Calculated properties

Within r2SCAN meta-GGA, UBi2O6 [P-3m1] (under biaxial strain of +2% in the (0001) plane) is found to have a minimum optical phonon frequency ω_min at the Γ point (imaginary modes negative) of 60.25 cm-1, a mean clamped-ion dielectric constant of 7.025, a directionally averaged long-wavelength refractive index of 2.651 and an optical birefringence (extraordinary minus ordinary) of -0.069.
Within DFT (PBEsol), KAl6 [Pm-3m] is found to have a minimum optical phonon frequency ω_min at the Γ point (imaginary modes negative) of -28.87 cm-1.
W2RuPt [P4/mmm] was studied in PET-OMat-S (machine-learned potential), where its minimum optical phonon frequency ω_min at the Γ point (imaginary modes negative) equals 92.33 cm-1.
Within PET-OMAD-S (machine-learned potential), TaSi5CGe5 [P3m1] is found to have a minimum optical phonon frequency ω_min at the Γ point (imaginary modes negative) of 23.75 cm-1.
VFe2Ni3 [P4/mmm] was studied in MACE-MPA-0 (machine-learned potential), where its minimum optical phonon frequency ω_min at the Γ point (imaginary modes negative) equals 103.7 cm-1.
Within DFT (PBEsol), InAlO3 [R3c] (under biaxial strain of -1% in the (0001) plane) is found to have a minimum optical phonon frequency ω_min at the Γ point (imaginary modes negative) of 147.3 cm-1, a mean clamped-ion dielectric constant of 4.213, a directionally averaged long-wavelength refractive index of 2.053 and an optical birefringence (extraordinary minus ordinary) of -0.060.
Within DFT-LDA, half-Heusler MgCuSb (under biaxial strain of +1.5% in the (001) plane) is found to have a minimum optical phonon frequency ω_min at the Γ point (imaginary modes negative) of 168.5 cm-1.
Within DFT (PBEsol), MgV3N [Pm-3m] is found to have a minimum optical phonon frequency ω_min at the Γ point (imaginary modes negative) of 143.3 cm-1.
Hg4SSe3 [Pmm2] was studied in Stillinger-Weber (force field), where its minimum optical phonon frequency ω_min at the Γ point (imaginary modes negative) equals 46.69 cm-1.
Ag2ZrCl6 [R-3] was studied in DFT-LDA, where its minimum optical phonon frequency ω_min at the Γ point (imaginary modes negative) equals 46.57 cm-1.
Within r2SCAN meta-GGA, Au2GeSe3 [Cm] is found to have a minimum optical phonon frequency ω_min at the Γ point (imaginary modes negative) of -44.01 cm-1.
V4Pd3Pt [Fmm2] was studied in MACE-MPA-0 (machine-learned potential), where its minimum optical phonon frequency ω_min at the Γ point (imaginary modes negative) equals 74.93 cm-1.
C10H16O5 [P1] (at a pressure of 1 GPa) was studied in r2SCAN+D3(BJ), where its minimum optical phonon frequency ω_min at the Γ point (imaginary modes negative) equals 70.96 cm-1.
Within r2SCAN+D3(BJ), C18H12N6NiS4 [P-1] is found to have a minimum optical phonon frequency ω_min at the Γ point (imaginary modes negative) of 48.93 cm-1.
Within PET-OMat-S (machine-learned potential), La2Cu3Sn6 [I4mm] is found to have a minimum optical phonon frequency ω_min at the Γ point (imaginary modes negative) of 16.78 cm-1.
Hf4Mn2Fe3Co3 [C2/m] was studied in DFT (PBEsol), where its minimum optical phonon frequency ω_min at the Γ point (imaginary modes negative) equals 66.27 cm-1.
Within MACE-MPA-0 (machine-learned potential), Ba2TaGeO6 [P4/mmm] is found to have a minimum optical phonon frequency ω_min at the Γ point (imaginary modes negative) of -174.9 cm-1.
Within DFT (PBEsol), GaAlAsSb [P3m1] is found to have a minimum optical phonon frequency ω_min at the Γ point (imaginary modes negative) of 45.40 cm-1.
Within PET-OMat-S (machine-learned potential), Hf6Al2PN [C2/m] is found to have a minimum optical phonon frequency ω_min at the Γ point (imaginary modes negative) of 69.92 cm-1.
Cs2InCl5 [P4/mmm] was studied in DFT (PBEsol), where its minimum optical phonon frequency ω_min at the Γ point (imaginary modes negative) equals 36.55 cm-1, its mean clamped-ion dielectric constant equals 2.751 and its directionally averaged long-wavelength refractive index equals 1.659.
Cd2Hf3O8 [C2/m] was studied in PET-OMat-S (machine-learned potential), where its minimum optical phonon frequency ω_min at the Γ point (imaginary modes negative) equals 78.78 cm-1.
Within PET-OMat-S (machine-learned potential), HgZn3Se4 [P-4m2] is found to have a minimum optical phonon frequency ω_min at the Γ point (imaginary modes negative) of 29.03 cm-1.
MgHg3S2Se2 [R3m] was studied in r2SCAN meta-GGA, where its minimum optical phonon frequency ω_min at the Γ point (imaginary modes negative) equals 18.32 cm-1.
Ni2GeSi [P4/nmm] was studied in PET-OMat-S (machine-learned potential), where its minimum optical phonon frequency ω_min at the Γ point (imaginary modes negative) equals 95.49 cm-1.
CoPtCuAl6 [P4mm] was studied in MACE-MPA-0 (machine-learned potential), where its minimum optical phonon frequency ω_min at the Γ point (imaginary modes negative) equals 80.59 cm-1.
Within HSE06 hybrid DFT, UPt2Al3 [P6/mmm] (remark: not the ground state; doubtful) is found to have a minimum optical phonon frequency ω_min at the Γ point (imaginary modes negative) of 74.65 cm-1.
TiPdAu6 [C2/m] was studied in SevenNet-0 (machine-learned potential), where its minimum optical phonon frequency ω_min at the Γ point (imaginary modes negative) equals 39.37 cm-1.
sodium uranate(V) [Pm-3m] was studied in LDA+U (remark: doubtful), where its minimum optical phonon frequency ω_min at the Γ point (imaginary modes negative) equals -92.28 cm-1.
Cd4ZnS3Te2 [Cm] was studied in MACE-MPA-0 (machine-learned potential), where its minimum optical phonon frequency ω_min at the Γ point (imaginary modes negative) equals 39.75 cm-1.
Within MEAM (force field), CoPd5 [R32] is found to have a minimum optical phonon frequency ω_min at the Γ point (imaginary modes negative) of 113.2 cm-1.
Within r2SCAN meta-GGA, Pt4NiCd [P4/mmm] is found to have a minimum optical phonon frequency ω_min at the Γ point (imaginary modes negative) of 57.42 cm-1.
L12 Cu3Ag [Pm-3m] was studied in DFT (PBEsol), where its minimum optical phonon frequency ω_min at the Γ point (imaginary modes negative) equals 134.4 cm-1.